Simulation summary

At the DFT-HSE06 level, W3Te2Se2S2 (space group P3m1) shows a theoretical minimum direct energy gap of 0.26 eV and a theoretical electronic band gap E<sub>g</sub> with SOC included of 0.00 eV. At the r2SCAN+rVV10 level, C<sub>3</sub>H<sub>10</sub>NO<sub>5</sub>P (space group P2<sub>1</sub>/c) shows a theoretical minimum direct energy gap of 5.49 eV. At the DFT-HSE06 level, CsTlAgBr<sub>6</sub> (space group C2) shows a theoretical minimum direct energy gap of 1.31 eV and a theoretical electronic band gap E<sub>g</sub> with SOC included of 1.21 eV. According to DFT-HSE06, Na<sub>5</sub>AuCl<sub>4</sub> (space group I4/mmm) has a theoretical minimum direct energy gap of 3.32 eV, a theoretical electronic band gap E<sub>g</sub> with SOC included of 2.23 eV and a theoretical E<sub>g</sub>^dir (with SOC) of 2.95 eV.